Simulation summary

## ZrN (zirconium(III) nitride) (Fm3̄m), [221] tensile deformation with full transverse and shear relaxation
r²SCAN results
distance between the Zr-N neighbours that the load stretches most (at 12.5% tensile strain): 2.390 Å
distance between the Zr-N neighbours that the load stretches most (at 15% tensile strain): 2.417 Å
distance between the Zr-N neighbours that the load stretches most (at 17.5% tensile strain): 2.447 Å
distance between the Zr-N neighbours that the load stretches most (at 20% tensile strain): 2.476 Å
distance between the Zr-N neighbours that the load stretches most (at 22.5% tensile strain): 2.506 Å
distance between the Zr-N neighbours that the load stretches most (at 25% tensile strain): 2.540 Å